Calculated properties

InScN₂ in R3m by PET-MAD-S 1.6+D3(BJ) (machine-learned potential) → shear modulus (Hill average) 47.85 GPa, Young's modulus (Hill average) 128.7 GPa, elastic constant C11 226.7 GPa, elastic constant C12 106.2 GPa, elastic constant C13 85.51 GPa, elastic constant C33 237.5 GPa
rhombohedral perovskite potassium niobium oxide by DFT-LDA → shear modulus (Hill average) 61.27 GPa, Young's modulus (Hill average) 164.2 GPa, elastic constant C11 283.9 GPa, elastic constant C12 126.0 GPa, elastic constant C13 107.8 GPa
Sn₂CGe in P3m1 by PET-MAD-S 1.6 (machine-learned potential) → shear modulus (Hill average) 37.30 GPa, Young's modulus (Hill average) 95.27 GPa, elastic constant C11 116.2 GPa, elastic constant C12 43.68 GPa, elastic constant C13 40.94 GPa, elastic constant C33 163.3 GPa
Ga₄Al₂P₅As in Pmm2 by GFN1-xTB (tight binding) → shear modulus (Hill average) 35.10 GPa, Young's modulus (Hill average) 89.71 GPa, Poisson's ratio (Hill average) 0.278, Vickers hardness (empirical estimate) 5.299 GPa, longitudinal speed of sound in a polycrystal 5.710 km/s, transverse speed of sound in a polycrystal 3.166 km/s
PdNiAu₂Sn₄ in P3̄m1 by MACE-MPA-0 (machine-learned potential) → shear modulus (Hill average) 27.49 GPa, Young's modulus (Hill average) 74.49 GPa, elastic constant C11 112.1 GPa, elastic constant C12 76.11 GPa, elastic constant C13 58.41 GPa, elastic constant C33 162.0 GPa
LaPt3B in P6/mmm by PET-OMat-S (machine-learned potential) → shear modulus (Hill average) 44.20 GPa, Young's modulus (Hill average) 111.7 GPa, elastic constant C11 283.2 GPa, elastic constant C12 105.0 GPa, elastic constant C13 45.78 GPa, elastic constant C33 45.98 GPa
Ta₂NbSi₃C₆ in P3m1 by PET-OMAD-S (machine-learned potential) → shear modulus (Hill average) 81.87 GPa, Young's modulus (Hill average) 216.5 GPa, elastic constant C11 347.4 GPa, elastic constant C12 113.5 GPa, elastic constant C13 135.8 GPa, elastic constant C33 360.6 GPa
rock salt gallium(III) nitride by DFT (PBE) → shear modulus (Hill average) 139.4 GPa, Young's modulus (Hill average) 341.7 GPa, elastic constant C11 313.2 GPa, elastic constant C12 155.1 GPa, elastic constant C44 203.7 GPa [measured: GaN (P63mc): Young's modulus = 308 GPa (single crystal); GaN (hexagonal, P63mc): shear modulus = 121 GPa (Voigt average of measured single-crystal stiffnesses)]
Ba₂PbTiO₆ in P4/mmm by MACE-MPA-0 (machine-learned potential) → shear modulus (Hill average) 69.62 GPa, Young's modulus (Hill average) 175.7 GPa, elastic constant C11 218.3 GPa, elastic constant C12 74.50 GPa, elastic constant C13 74.49 GPa, elastic constant C33 225.0 GPa
gallium antimonide by LAK → shear modulus (Hill average) 37.78 GPa, Young's modulus (Hill average) 91.41 GPa, elastic constant C11 87.59 GPa, elastic constant C12 34.89 GPa, elastic constant C44 48.11 GPa [measured: shear modulus = 34 GPa (polycrystal, 298 K), Young's modulus = 76 GPa (cubic, 298 K), C11 = 88.87 GPa (single crystal, 293 K, ultrasonic), C12 = 40.23 GPa (single crystal, 300 K), C44 = 43.24 GPa (single crystal, 293 K, ultrasonic)]
Fe₂GaP in P2₁ by MACE-MPA-0 (machine-learned potential) → shear modulus (Hill average) 74.44 GPa, Young's modulus (Hill average) 190.5 GPa, Poisson's ratio (Hill average) 0.279, longitudinal speed of sound in a polycrystal 5.645 km/s, transverse speed of sound in a polycrystal 3.124 km/s, elastic Debye temperature 458.3 K
CsPbI₂Br perovskite in P4/mmm by DFT (PBEsol) → shear modulus (Hill average) 7.89 GPa, Young's modulus (Hill average) 20.75 GPa, energy relative to the Pmmm structure -10.77 meV/atom
cubic tungsten(VI) oxide by PET-MAD-S 1.6 (machine-learned potential) → shear modulus (Hill average) 118.2 GPa, Young's modulus (Hill average) 301.0 GPa, energy relative to the P6/mmm structure 2.75 meV/atom, Poisson's ratio (Hill average) 0.273, longitudinal speed of sound in a polycrystal 7.329 km/s, transverse speed of sound in a polycrystal 4.098 km/s
Zr₃Ta₃Mo₂Si₄ in Amm2 by MACE-MPA-0 (machine-learned potential) → shear modulus (Hill average) 95.02 GPa, Young's modulus (Hill average) 243.2 GPa, Poisson's ratio (Hill average) 0.280, longitudinal speed of sound in a polycrystal 5.786 km/s, transverse speed of sound in a polycrystal 3.198 km/s, elastic Debye temperature 415.1 K
HfZr₃O₈ in P1 by MACE-MPA-0+D3(BJ) (machine-learned potential) → shear modulus (Hill average) 80.98 GPa, Young's modulus (Hill average) 211.2 GPa
IrNiCu₂ in Cm by SevenNet-0 (machine-learned potential) → shear modulus (Hill average) 53.40 GPa, Young's modulus (Hill average) 146.4 GPa, Poisson's ratio (Hill average) 0.371, longitudinal speed of sound in a polycrystal 4.528 km/s, transverse speed of sound in a polycrystal 2.051 km/s, elastic Debye temperature 297.8 K
YGe₂TaO₈ in I4̄m2 by MACE-MPA-0 (machine-learned potential) → shear modulus (Hill average) 75.59 GPa, Young's modulus (Hill average) 199.7 GPa, elastic constant C11 309.2 GPa, elastic constant C12 74.40 GPa, elastic constant C13 131.6 GPa, elastic constant C33 418.4 GPa
ScMoMnCo in P4mm by PET-OMat-S (machine-learned potential) → shear modulus (Hill average) 65.90 GPa, Young's modulus (Hill average) 170.6 GPa, elastic constant C11 281.2 GPa, elastic constant C12 81.80 GPa, elastic constant C13 85.81 GPa, elastic constant C33 193.6 GPa
Nb3Co3Ge2Si in P-62m by PET-OMat-S (machine-learned potential) → shear modulus (Hill average) 86.24 GPa, Young's modulus (Hill average) 224.4 GPa, elastic constant C11 283.5 GPa, elastic constant C12 121.4 GPa, elastic constant C13 155.7 GPa, elastic constant C33 261.4 GPa
cadmium sulphide in F4̄3m, on the lattice of CdSe by DFT (PBEsol) → shear modulus (Hill average) 19.54 GPa, Young's modulus (Hill average) 48.69 GPa, elastic constant C11 48.82 GPa, elastic constant C12 23.54 GPa, elastic constant C44 26.16 GPa [measured: unstrained CdS (hexagonal, P63mc): shear modulus = 15 GPa (polycrystal, 293 K), Young's modulus = 42 GPa (293 K, polycrystal average from single-crystal data)]
SrCd₃O₄ in Pm3̄m, on the lattice of SrEu3O4 by DFT (PBE) → shear modulus (Hill average) 29.75 GPa, Young's modulus (Hill average) 75.78 GPa, elastic constant C11 75.05 GPa, elastic constant C12 46.14 GPa, elastic constant C44 48.04 GPa, Poisson's ratio (Hill average) 0.274
Sr₂GaVO₆ in Fm3̄m by CHGNet 0.3.0 (machine-learned potential) → shear modulus (Hill average) 62.67 GPa, Young's modulus (Hill average) 163.4 GPa, elastic constant C11 198.4 GPa, elastic constant C12 109.2 GPa, elastic constant C44 78.69 GPa, Poisson's ratio (Hill average) 0.304
Hf₄ZrCN₄ in R3m by PET-OMat-S (machine-learned potential) → shear modulus (Hill average) 145.0 GPa, Young's modulus (Hill average) 362.1 GPa, elastic constant C11 428.6 GPa, elastic constant C12 139.3 GPa, elastic constant C13 156.9 GPa, elastic constant C33 398.0 GPa
CuAl2Se4 in Fd-3m by DFT (PBEsol) → shear modulus (Hill average) 25.38 GPa, Young's modulus (Hill average) 68.71 GPa, elastic constant C11 107.1 GPa, elastic constant C12 63.98 GPa, elastic constant C44 28.29 GPa, Poisson's ratio (Hill average) 0.354
Ir₂CoNiAl₄ in P4/mmm by PET-OMat-S (machine-learned potential) → shear modulus (Hill average) 55.09 GPa, Young's modulus (Hill average) 150.8 GPa, elastic constant C11 211.3 GPa, elastic constant C12 199.5 GPa, elastic constant C13 156.3 GPa, elastic constant C33 277.0 GPa
Li₃PSeS₃ in Aem2 by MACE-MPA-0+D3(BJ) (machine-learned potential) → shear modulus (Hill average) 11.88 GPa, Young's modulus (Hill average) 32.08 GPa, highest zone-centre vibration of the computed cell 525.3 cm⁻¹, energy relative to the Cm order -2.025 meV/atom
ZrTi₃Si₄ in Pm by PET-OMat-S (machine-learned potential) → shear modulus (Hill average) 89.11 GPa, Young's modulus (Hill average) 221.1 GPa
Ge₃Sb₄ in P6₃/m by PET-OMat-S (machine-learned potential) → shear modulus (Hill average) 8.59 GPa, Young's modulus (Hill average) 23.17 GPa, elastic constant C11 31.51 GPa, elastic constant C12 19.54 GPa, elastic constant C13 21.83 GPa, elastic constant C33 44.41 GPa
Nb₃Te₅Se in Cm by PET-OMat-S (machine-learned potential) → shear modulus (Hill average) 41.26 GPa, Young's modulus (Hill average) 101.0 GPa, Poisson's ratio (Hill average) 0.223, longitudinal speed of sound in a polycrystal 4.002 km/s, transverse speed of sound in a polycrystal 2.388 km/s, elastic Debye temperature 267.7 K
Ga₂PSb in P4̄m2, on the lattice of In2PSb by SevenNet-0 (machine-learned potential) → shear modulus (Hill average) 13.86 GPa, Young's modulus (Hill average) 27.24 GPa, elastic constant C11 28.51 GPa, elastic constant C12 1.08 GPa, elastic constant C13 -0.45 GPa, elastic constant C33 22.38 GPa
cuprite (copper(I) oxide) by DFT-LDA → shear modulus (Hill average) 3.36 GPa, Young's modulus (Hill average) 10.01 GPa, elastic constant C11 157.6 GPa, elastic constant C12 142.3 GPa, elastic constant C44 1.80 GPa [measured: shear modulus = 10.35 GPa (cuprite), Young's modulus = 30.12 GPa (cuprite, 293 K), C11 = 121 GPa, C12 = 108.6 GPa (cuprite, 293 K), C44 = 13.6 GPa (cuprite, 293 K)]
AuOH in Fddd by DFT (PBE) → shear modulus (Hill average) 30.62 GPa, Young's modulus (Hill average) 83.65 GPa